* BaZn2Sn2O7 [I4/mmm]: r2SCAN shifted to the HSE06 gap refractive index at long wavelengths 1.98, electronic permittivity 3.93, refractive index at 589 nm 2.03, birefringence at long wavelengths 0.002, birefringence at 589 nm 0.000, Abbe number 29
* C32H32N2 [P-1]: r2SCAN+rVV10 shifted to the HSE06 gap refractive index at long wavelengths 1.86, electronic permittivity 3.46, refractive index at 589 nm 1.95, birefringence at long wavelengths 0.285, birefringence at 589 nm 0.402, Abbe number 11
* KLiZnO2 [C2/m, #12]: r2SCAN shifted to the HSE06 gap refractive index at long wavelengths 1.75, electronic permittivity 3.06, refractive index at 589 nm 1.78, birefringence at long wavelengths 0.026, birefringence at 589 nm 0.033, Abbe number 31
* K2NiVS4 [Fddd, #70]: r2SCAN shifted to the HSE06 gap refractive index at long wavelengths 2.25, electronic permittivity 5.06, refractive index at 589 nm 2.69, birefringence at long wavelengths 0.418, birefringence at 589 nm 0.697, onset of direct absorption at 1 per μm 2.03 eV